First-principles data

## carbon, free-standing 2D crystal
GFN1-xTB (tight binding) results
remark: without LO-TO splitting
top zone-centre optical mode: 1504 cm-1